Q: What does rev-vdW-DF2 give for solid Zr(C5H5)2(Me)Cl (ordered model of a disordered molecular solid, P21/c symmetry, primitive-cell Z = 4)?
A: The mean Zr-Cl bond length is 2.459 Å, the mean Zr-C bond length is 2.504 Å, the shortest intermolecular C-H contact is 2.71 Å, the shortest intermolecular H-H contact is 2.15 Å and the shortest intermolecular Cl-H contact is 2.89 Å.

Q: What does transition-state theory on r2SCAN+rVV10 give for the reaction [S]* + Hf(OtBu)4 → OtBu* + [S]Hf(OtBu)3* (Hf(OtBu)4 = tetrakis(tert-butoxo)hafnium) at a full inhibitor layer of butanethiol (bound by BuSH → C4H9* + S* + ½ H2; 2.7 per nm²), less one molecule per cell, on bare W(110) surface (in-plane cell area 1.48 nm², pressure of the gas 10 Pa) (remark: not checked against measurements; from a constrained structure, not a true saddle; the product can fall back, so it assumes a further step that takes 1 s; the separated products may be too high; with estimated vibrations)?
A: The log10 of the net rate per site in s⁻¹, ignoring competing reactions (150 °C) is -13.8, the log10 of the net rate per site in s⁻¹, ignoring competing reactions (250 °C) is -15.4 and the log10 of the net rate per site in s⁻¹, ignoring competing reactions (350 °C) is -16.4.

Q: What does transition-state theory on optB88-vdW//r2SCAN+rVV10 give for the reaction O-H* + SiMe3Cl → O-SiMe3* + HCl (SiMe3Cl = chlorotrimethylsilane) on non-crystalline HfO2 with 6.7 surface OH groups per square nanometer (in-plane cell area 1.19 nm², pressure of the gas 10 Pa) (remark: r2SCAN+rVV10 missed its lab check on sticking probabilities; a lower path may exist; one patch of a glass that a learned potential made; the adsorbed product is no minimum)?
A: The log10 of the net rate per site in s⁻¹, ignoring competing reactions (150 °C) is -1.6, the log10 of the net rate per site in s⁻¹, ignoring competing reactions (250 °C) is -1.3, the log10 of the net rate per site in s⁻¹, ignoring competing reactions (350 °C) is -1.1 and the log10 of the net rate per site in s⁻¹, ignoring competing reactions (450 °C) is -1.0.

Q: What does RPBE give for a surface Al vacancy on Al-terminated CuAl(11-1) (C2/m phase) (most favorable surface distortion found within the unreconstructed surface's cell, bulk β = 125°) (remark: not checked against measurements; this form of the face wouldn't be stable in equilibrium)?
A: The effective formation energy (against the bulk, stoichiometric crystal at 300 °C) is 0.12 eV.